Computed values

r2SCAN predicts that an ordered alloy formed by replacing 1 out of every 8 Ti atoms with Si in TiN (space group Fm-3m, cubic) (neutral Ti7SiN8 cell of symmetry Fm-3m) (remark: good to about 1 Å³) has a volume change per Si atom relative to the pure host of -3.2 Å3.